DFT results

1. HfO2 (Pca21), F on O's site next to Ti on Hf's site, charge -1, spin 1, on the O site with 3 Hf at a mean 2.10 Å, about C1 symmetry, nucleus: Hf with 7 O at 2.06 to 2.29 Å, 3.48 Å from the atom with the most spin: DFT-HSE06 (remark: the electron may be partly the host's own) integrated spin magnetization in the atom's Voronoi volume 0.004 electrons, d contribution to the site's PAW-sphere spin magnetisation 0.003 electrons